| compound | symmetry | theory | magnetic moment per atom [μB/atom] |
|---|---|---|---|
| ZnMn2Te3 | P-3m1 | PBE | 0.00 |